ZnF₂(110) with one added ZnF₂ unit, ligand transfer F* + Al(CH3)3 → CH3* + AlF(CH3)2, which hands CH3 to the added Zn atom (originally bonded to 5 F), cell area 1.65 nm²; r2SCAN+rVV10 (remark: this method missed its lab check on barriers; a surface atom is also pulled from its site; no saddle was found; the barrier from the intact adsorbed state is unknown); forward activation energy, relative to the initial state (IS) 0.00 eV; highest overall barrier between any state and a later state, with the desorption step counted 2.23 eV
OH-covered amorphous SiO₂ (4.1 nm⁻²), etch step (*O)2Si(OH)2 + HF(g) → (*O)SiF(OH)2 + *OH (HF breaking the Si-O back bond, with a neighbouring group of the surface as the proton's relay), site with one Si atom initially bonded to four O atoms (1.60, 1.63, 1.64, 1.64 Å), 1.45 nm² surface cell; ωB97M-V//r2SCAN+rVV10 (remark: r2SCAN+rVV10 missed its lab check on barriers; one patch of a glass that a learned potential made; one site of one small amorphous model; the surface is metastable, as it has a lower form); activation energy E_a, referenced to the adsorbed state 2.16 eV
(110)-oriented GaP with a clean surface, etch step (*Cl)2(*PH)GaCl → the surface without it + GaCl3(g) (GaCl3 leaving; once the site has reacted with 3 HCl), cell area 1.25 nm²; HSE06-D3(BJ)//r2SCAN+rVV10 (remark: not checked against measurements; no saddle was found); activation energy E_a 2.03 eV
Ni(111) + 4.8 Br nm⁻² (terrace), etch step *NiBr + *Br → NiBr2(g) (the Ni is an adatom, and takes Br from the terrace), cell area 0.83 nm²; rev-vdW-DF2//r2SCAN+rVV10 (remark: not checked against measurements; another form of the site takes a further ligand with no barrier); activation energy E_a 0.03 eV; reverse activation energy from the adsorbed products 0.58 eV
amorphous Si₄₄O₆₆ (SiOₓ, x = 1.5), reaction Si-O + NH3 → Si-NH2 + H-O of one molecule with one Si-O bond, at the bond with the most stable TS found; r2SCAN+rVV10 (remark: barely checked against measurements; the glass is a bond-switching model; probably about 0.2 eV too low, to judge by coupled cluster on molecules); activation barrier ΔE‡ referenced to the molecule's most stable precursor state at the bond 1.04 eV
otherwise H-terminated InN(0001), reaction CH3* + H* → CH2* + H2(g) (elimination from an adsorbed fragment; the group's H leaves with the other site's H) at two neighbouring top atoms (In-CH3 and In-H), three-quarters of the surface atoms H-terminated, A = 1.30 nm² per cell; r2SCAN+rVV10 (remark: not checked against measurements); reaction barrier 2.16 eV; reverse activation energy from the adsorbed products 0.71 eV
4H-SiC(0001) fully terminated by OH on the top-layer Si atoms, one per atom, reaction O-H* + ZnEt2 → O-ZnEt* + C2H6 (first ligand exchange), simulation cell of area 0.98 nm²; RPBE//r2SCAN+rVV10 (remark: r2SCAN+rVV10 missed its lab check on barriers; on the hexagonally stacked one of this polytype's two terraces); forward barrier from the adsorbed state 0.96 eV; transition-state energy relative to the separated reactants 1.32 eV; reverse activation energy relative to the adsorbed products 2.13 eV; overall barrier height including desorption, max(E_j − E_i) over all states i and later states j 1.32 eV
Ge(100)-(2×1):H,SH in which every dimer carries one SH and one H and every SH sits on the same side of the row, etch step (*Ge)2(*GeH)Ge(SH) + HCl(g) → (*Ge)(*GeH)GeCl(SH) + *GeH (HCl breaking the Ge-Ge back bond), site atom Ge initially bonded to S (2.26 Å) and three Ge (2.45, 2.46, 2.50 Å), 1.28 nm² supercell; HSE06-D3(BJ)//r2SCAN+rVV10 (remark: r2SCAN+rVV10 missed its lab check on barriers; a lower path may exist); activation energy E_a, referenced to the adsorbed state 1.42 eV; transition-state energy relative to the separated reactants 1.09 eV; barrier height for the reverse reaction 0.64 eV; largest cumulative energy rise between any state and a later one on the reaction pathway 1.42 eV
bare GaN(101̄0) surface, reaction Al(CH3)3(g) → Al(CH3)2* + CH3* (dissociative adsorption; Al(CH3)2 goes to the N atom and CH3 to the Ga atom) at two top atoms that face each other across a trough (bare Ga and bare N), surface supercell of 1.32 nm²; HSE06-D3(BJ)//r2SCAN+rVV10 (remark: r2SCAN+rVV10 missed its lab check on barriers); E_a (relative to the adsorbed state) 0.08 eV; transition-state energy relative to the separated reactants -2.20 eV; reverse activation barrier E_a(rev) 0.40 eV
otherwise clean InP(110) surface, reaction C2H5* + H* → C2H6(g) (recombinative desorption) at two bonded surface atoms (In-C2H5 and P-H), surface supercell of 1.47 nm²; r2SCAN+rVV10 (remark: this method missed its lab check on barriers; a higher saddle may lie on the way); reaction barrier 1.69 eV; reverse activation energy from the adsorbed products 2.09 eV
I-Si(100) surface (2×1, 1 I on each dimer atom), etch step (*Si)2(*SiI)SiI + H2O(g) → (*Si)2SiI(OH) + *SiHI (H2O breaking the Si-Si dimer bond), in-plane cell area of 1.18 nm²; rev-vdW-DF2//r2SCAN+rVV10 (remark: r2SCAN+rVV10 missed its lab check on barriers; a higher saddle may lie on the way; a lower path may exist; includes the strain of a crowded layer); forward barrier from the adsorbed state 2.17 eV; transition-state energy relative to the separated reactants 2.01 eV; backward barrier 1.38 eV
amorphous Si3N4 with 4.3 F and 4.3 NH per nm², etch step (*N)2SiF2 + Cl(g) → (*N)SiClF2 + *N• (Cl• breaking the Si-N back bond, from the Si side; once the site has reacted with 1 HF), initial Si site coordination: 2 F at 1.58/1.58 Å + 2 N at 1.73/1.74 Å, A_cell = 1.16 nm²; r2SCAN+rVV10 (remark: this method missed its lab check on barriers; a barrierless path may exist; a higher saddle may lie on the way; a lower path may exist; any barrier to the etchant's arrival is left out; its edge-sharing tetrahedra may be unusually reactive; one patch of a glass that a learned potential made; one site of one small amorphous model; semilocal DFT tends to lower or remove radicals' barriers; the saddle covers only a later part of the step; the surface is metastable, as it has a lower form); activation energy E_a, referenced to the adsorbed state 0.88 eV
(110) surface of MgF₂, ligand transfer F* + TiCl4 → Cl* + TiFCl3, which hands Cl to a top Mg atom (originally bonded to 5 F), cell area 1.58 nm²; HSE06-D3(BJ)//r2SCAN+rVV10 (remark: r2SCAN+rVV10 missed its lab check on barriers; no saddle was found; the ligand ends on another atom); activation energy E_a, referenced to the adsorbed state 1.57 eV
monoclinic HfO₂(001) hydroxylated to 7.6 bridging OH/nm², reaction O-Zr(NMe2)3* + H2O → O-Zr(NMe2)2(OH)* + HNMe2 (co-reactant's ligand exchange; following O-H* + Zr(NMe2)4 → O-Zr(NMe2)3* + HNMe2; the grafted Zr is bonded to two O and one OH of the surface), simulation cell of area 1.06 nm²; RPBE//r2SCAN+rVV10 (remark: r2SCAN+rVV10 missed its lab check on barriers; a higher saddle may lie on the way; a lower path may exist; the barrier may be largely the molecule's release from another site); forward barrier from the adsorbed state 0.92 eV; transition-state energy relative to the separated reactants 0.82 eV; reverse activation energy relative to the adsorbed products 1.06 eV
bare wz-ZnO(101̄0) slab, etch step (*F)(*O)3ZnF → the surface without it + ZnF2(g) (ZnF2 leaving; once the site has reacted with 2 HF), in-plane cell area of 1.34 nm²; HSE06-D3(BJ)//r2SCAN+rVV10 (remark: not checked against measurements; a higher saddle may lie on the way; it's only for a move to another site; the saddle may be that of another motion); activation barrier 2.56 eV; reverse activation energy relative to the adsorbed products 0.73 eV; maximum energy increase from any state to any later state along the reaction path, counting desorption 3.56 eV
(100)-oriented NiO with a clean surface, etch step *OH + *OH → *O + H2O(g) (H2O forming from OH and a neighbouring OH; once the site has reacted with 2 HBr), cell area 1.38 nm²; RPBE//r2SCAN+rVV10 (remark: not checked against measurements; no Hubbard U; the initial surface may have a lower form); activation energy E_a 0.83 eV; reverse activation energy from the adsorbed products 0.12 eV
fluorinated (0001)-oriented alpha-phase Al₂O₃, fluorine areal density 15.3×10¹⁴ cm⁻², ligand transfer F* + AlCl(CH3)2 → CH3* + AlFCl(CH3), which hands CH3 to a top Al atom (originally bonded to 3 O and 3 F; already with 2 CH3 in place of as many F), cell area 1.37 nm²; rev-vdW-DF2//r2SCAN+rVV10 (remark: r2SCAN+rVV10 missed its lab check on barriers; a higher saddle may lie on the way; a lower path may exist; a surface atom is also pulled from its site; other bonds change too); activation energy E_a, referenced to the adsorbed state 0.88 eV; transition-state energy relative to the separated reactants 0.46 eV; reverse barrier from an intermediate 0.41 eV; highest overall barrier between any state and a later state, with the desorption step counted 1.70 eV
B/P co-doped amorphous silica (3 B and 2 P per 14 Si, Si₂₈B₆P₄O₇₅ supercell), reaction B-O + HBr → B-Br + H-O of one molecule with one B-O bond, at the bond with the most stable TS found; r2SCAN+rVV10 (remark: barely checked against measurements; the glass is a bond-switching model; probably about 0.2 eV too low, to judge by coupled cluster on molecules; the attacked bond doesn't fully break); activation barrier ΔE‡ referenced to the molecule's most stable precursor state at the bond 1.06 eV
otherwise H-passivated Ge(001)-2×1 surface, reaction SiCl4(g) → SiCl3* + Cl* (dissociative adsorption; SiCl3 goes to the Ge atom and Cl to the Sn atom) at neighbouring atoms of two dimers in one row (bare Ge and bare Sn), surface supercell of 2.56 nm²; HSE06-D3(BJ)//r2SCAN+rVV10 with a ωB97M-V cluster correction (remark: r2SCAN+rVV10 missed its lab check on barriers; a lower path may exist); E_a (relative to the adsorbed state) 0.67 eV; transition-state energy relative to the separated reactants 0.06 eV; reverse barrier (largest rise from a minimum to a saddle) 2.07 eV; max(E_j − E_i) over all states i and later states j of the reaction path 0.67 eV
amorphous LaAlO3, reaction Al-O + NH3 → Al-NH2 + H-O of one molecule with one Al-O bond, at one 1.81 Å bond picked as typical, with the attacked Al bonded to 4 O, and the leaving O to 2 Al and 2 La at angles of 94°, 97° and 158° to the bond; r2SCAN on r2SCAN+rVV10 geometries (remark: barely checked against measurements; a learned potential made the glass; other bonds change too; probably about 0.2 eV too low, to judge by coupled cluster on molecules; the search is unsure in glasses with a metal; includes the molecule's move from another atom, where it may react more easily; the attacked bond doesn't fully break); activation barrier ΔE‡ referenced to the molecule's most stable precursor state at the bond 1.66 eV
amorphous HfF₄ (a-HfF₄), ligand transfer F* + SOCl2 → Cl* + SOFCl, which hands Cl to a top Hf atom (originally bonded to 6 F), cell area 1.39 nm²; RPBE//r2SCAN+rVV10 (remark: r2SCAN+rVV10 missed its lab check on barriers; a lower path may exist; one site of one small amorphous model; the barrier may be largely the molecule's release from another site); activation energy E_a, referenced to the adsorbed state 1.19 eV; transition-state energy relative to the separated reactants 1.11 eV; reverse activation energy from the adsorbed products 0.24 eV; highest overall barrier between any state and a later state, with the desorption step counted 1.19 eV
anatase TiO₂(101) without adsorbates, reaction MeOH → OMe* + H* (dissociative adsorption), simulation cell of area 1.16 nm²; r2SCAN+rVV10 (remark: this method missed its lab check on barriers); forward barrier from the adsorbed state 0.65 eV; transition-state energy relative to the separated reactants -0.52 eV; reverse activation barrier E_a,r 0.40 eV
(OH + H)/AlN(101̄0) at a coverage of one OH on each surface Al and one H on each surface N, reaction O-H* + AlMe3 → O-AlMe2* + CH4 (first ligand exchange), simulation cell of area 0.93 nm²; HSE06-D3(BJ)//r2SCAN+rVV10 (remark: r2SCAN+rVV10 missed its lab check on barriers); forward barrier from the adsorbed state 0.69 eV; transition-state energy relative to the separated reactants -0.82 eV; reverse activation energy relative to the adsorbed products 2.23 eV
(110) face of In₀.₅Ga₀.₅As with no preadsorbed species, etch step *InCl + HCl(g) → *InCl-Cl + H (on 1 As) (HCl splitting its H-Cl bond; once the site has reacted with 1 HCl), in-plane cell area of 1.46 nm²; RPBE//r2SCAN+rVV10 (remark: not checked against measurements; a higher saddle may lie on the way; the alloy is an ordered stand-in; the saddle covers only a later part of the step); forward barrier from the adsorbed state 0.19 eV; transition-state energy relative to the separated reactants 0.10 eV
bare InAs(110) surface, reaction H2S(g) → SH* + H* (dissociative adsorption; SH goes to the In atom and H to the As atom) at two bonded surface atoms (bare In and bare As), surface supercell of 1.57 nm²; HSE06-D3(BJ)//r2SCAN+rVV10 (remark: r2SCAN+rVV10 missed its lab check on barriers); E_a (relative to the adsorbed state) 1.05 eV; transition-state energy relative to the separated reactants 0.18 eV; reverse activation barrier E_a(rev) 1.10 eV
GaF₃(011̄2), fivefold site, ligand transfer F* + Al(C2H5)3 → C2H5* + AlF(C2H5)2, which hands C2H5 to a top Ga atom (originally bonded to 5 F), cell area 2.01 nm²; r2SCAN+rVV10 (remark: this method missed its lab check on barriers; a lower path may exist); activation energy E_a, referenced to the adsorbed state 0.38 eV; transition-state energy relative to the separated reactants -2.44 eV; reverse activation energy from the adsorbed products 0.48 eV
monoclinic ZrO₂(1̄11) with a hydroxylated surface: terminal OH 2.3 nm⁻², bridging OH 2.3 nm⁻², H₂O 2.3 nm⁻², reaction O-H* + Ti(OiPr)4 → O-Ti(OiPr)3* + iPrOH (first ligand exchange), surface supercell of 1.33 nm²; rev-vdW-DF2//r2SCAN+rVV10 (remark: r2SCAN+rVV10 missed its lab check on barriers); E_a (relative to the adsorbed state) 0.67 eV; transition-state energy relative to the separated reactants -1.36 eV; reverse activation energy from the adsorbed products 0.09 eV
bare Ta(110), reaction SiHMe3 → SiMe3* + H* (dissociative adsorption), 1.23 nm² cell; r2SCAN+rVV10 (remark: this method missed its lab check on barriers; no saddle was found); activation energy relative to the initial point of the path 0.00 eV
Nb₂O₅ in non-crystalline form, reaction Nb-O + NH3 → Nb-NH2 + H-O of one molecule with one Nb-O bond, single typical site: bond length 2 Å, Nb under attack with 6 O neighbors, departing O with 2 Nb neighbors and a bond angle of 148°; rev-vdW-DF2 on r2SCAN+rVV10 geometries (remark: barely checked against measurements; a learned potential made the glass; other bonds change too; probably about 0.2 eV too low, to judge by coupled cluster on molecules; the search is unsure in glasses with a metal; includes the molecule's move from another atom, where it may react more easily; the attacked bond doesn't fully break); activation barrier ΔE‡ referenced to the molecule's most stable precursor state at the bond 2.30 eV
hydroxylated β-Ga₂O₃ substrate, (010) face, OH site density 5.8 nm^-2 (terminal) and 5.8 nm^-2 (bridging), reaction O-GaMe2* + H2O2 → O-GaMe(OMe)* + H2O (oxidant's insertion; following O-H* + GaMe3 → O-GaMe2* + CH4; the grafted Ga is bonded to one O and one OH of the surface), surface supercell of 1.37 nm²; r2SCAN+rVV10 (remark: not checked against measurements); E_a (relative to the adsorbed state) 0.92 eV; transition-state energy relative to the separated reactants -0.15 eV; reverse activation energy from the adsorbed products 4.82 eV
RuO₂(110) surface without adsorbates, reaction H2O → OH* + H* (dissociative adsorption), surface supercell of 1.18 nm²; r2SCAN+rVV10 (remark: this method missed its lab check on barriers; r2SCAN+rVV10's magnetism here may be an artefact); E_a (relative to the adsorbed state) 0.12 eV; transition-state energy relative to the separated reactants -1.30 eV; reverse activation barrier E_a(rev) 0.25 eV
amorphous Si₄₀O₇₀ (SiOₓ, x = 1.75), reaction Si-Si + NH3 → Si-NH2 + H-Si of one molecule with one Si-Si bond, at the bond with the most stable TS found; rev-vdW-DF2 on r2SCAN+rVV10 geometries (remark: barely checked against measurements; the glass is a bond-switching model; probably about 0.2 eV too low, to judge by coupled cluster on molecules); activation barrier ΔE‡ referenced to the molecule's most stable precursor state at the bond 1.90 eV